{"formula": "ordered In0.8Al0.1Ga0.1As", "sg": "Cm, no. 8", "case": "under uniaxial strain of +2% in the [010] direction", "xc": "hybrid DFT (HSE06)", "calculated lowest direct band-gap energy E_dir [eV]": 0.552}